DFT results

| crystal | case | functional | remark | site-averaged initial-state O 1s CLBE shift relative to the same sites without the defect [eV] |
|---|---|---|---|---|
| a-InGaO (In:Ga = 1:2) | 12 O atoms (those within 4 Å of the defect) at interstitial H (charge -1; as H on metal; nearest metals Ga at 1.5 Å, Ga at 1.9 Å, Ga at 2.8 Å, In at 3.0 Å and Ga at 3.1 Å) | r2SCAN | not checked against measurements; a learned potential made the glass; usually not the lowest form at this charge; without the cell's charged background, about 0.2 eV higher per unit of positive charge | -0.02 |